First-principles data

Tl2CuHgCl6 (C2/m) by r²SCAN+U+rVV10 => mean Tl Bader volume 31.2 Å^3, mean Cu Bader volume 11.1 Å^3, mean Hg Bader volume 21.5 Å^3, mean Cl Bader volume 28.0 Å^3
RaAc2MnS5 (I4/mcm) by r²SCAN+rVV10 => mean Ra Bader volume 30.6 Å^3, mean Mn Bader volume 13.1 Å^3, mean Ac Bader volume 23.4 Å^3, mean S Bader volume 29.3 Å^3
Cu7Ag (Fm-3m) by DFT (r2SCAN) => mean Cu Bader volume 11.9 Å^3, mean Ag Bader volume 14.9 Å^3
La2AuSb4 (P-4m2) by r²SCAN+rVV10 => mean La Bader volume 22.8 Å^3, mean Au Bader volume 25.1 Å^3, mean Sb Bader volume 32.8 Å^3